bare Si(100), with buckled dimers (p(2×2)), reaction Ge2H6 → GeH3* + GeH3*, 1.18 nm² cell
functional: optB88-vdW//r²SCAN+rVV10
remark: r2SCAN+rVV10 missed its lab check on barriers; a lower path may exist
reaction barrier from the adsorbed state: 0.63 eV
E<sub>TS</sub> relative to the separated reactants: -0.13 eV

amorphous Si<sub>3</sub>N<sub>4</sub> with 4.3 NH<sub>2</sub> and 4.3 NH per 100 Å² of surface, reaction [CH2O3S]H* + RuO4 → [CH2O3S]ORuO2(OH)* at a full inhibitor layer of methanesulfonic acid (bound by MeSO3H + NH2* → CH3SO3* + NH3; 3.4 per nm²), less one molecule per cell,, 1.16 nm² supercell, gas pressure 10 Pa
functional: transition-state theory on rev-vdW-DF2//r²SCAN+rVV10
remark: not checked against measurements; an unconfirmed saddle; its edge-sharing tetrahedra may be unusually reactive; one patch of a glass that a learned potential made; the slab has a lower form; with estimated vibrations
Arrhenius activation energy of the reaction from the adsorbed state at 250 °C: 1.22 eV
log10 of the first-order rate constant for reaction of the adsorbed species, in s⁻¹, at 250 °C: -0.2
lg(k<sub>rev</sub>/s⁻¹), T = 250 °C: -0.6
decadic logarithm of the reaction probability per incident molecule at 250 °C: -11.3